DFT results

monoclinic HfO2 in P21/c, Nb on Hf's site next to Zr on Hf's site, charge 0, spin 1/2, about C1 symmetry, nucleus: Hf with 7 O at 2.05 to 2.24 Å, 3.39 Å from the atom with the most spin
functional: PBEsol on HSE06 geometries
local spin population from Voronoi analysis: 0.011 electrons